compound & symmetry & method & result \\
\hline
Ti6GaSb & Pm-3 & r²SCAN & number of 5s electrons per antimony atom in filled states 1.5; mean energy of the filled antimony 5s states measured from the Fermi level -10.76 eV; number of 5p electrons per antimony atom in filled states 3.8; mean energy of the filled antimony 5p states measured from the Fermi level -4.16 eV \\
Ag₂Pt₂US₆ & C2/m, No. 12 & r²SCAN & ΔE$_f$ -0.64 eV atom⁻¹ \\
Sr$_2$PdCu & P2$_1$/m, #11 & r²SCAN & mean atomic volume 27.7 Å^3/atom \\
Cr$_2$MnPd$_9$ & P4/mmm, #123 & r2SCAN with spin–orbit coupling & magnetocrystalline anisotropy K -0.22 MJ/m³; E$_{MCA}$ -0.080 meV per magnetic atom \\
TaI$_5$Cl$_6$ & P-1, #2 & r2SCAN+rVV10 & mean atomic volume 34.2 Å^3/atom \\
Mn$_3$SeS$_3$ & I-43m, #217 & r²SCAN & ΔE$_f$ -0.91 eV atom⁻¹ \\
Na2LiGaF6 & P21/c & r²SCAN & hole effective mass at 10 degrees from the crystallographic c direction 8.4 m₀; b-axis hole mass m$_h$,b 22 m₀; effective hole mass along a direction tilted 10° from the normal to the b–c plane 39 m₀ \\
Y2NiS & Cmcm & r²SCAN & S quadrupolar coupling constant C$_Q$ (absolute value) 0.922 MHz; highest zero-field quadrupole resonance frequency of the S nuclei 0.483 MHz \\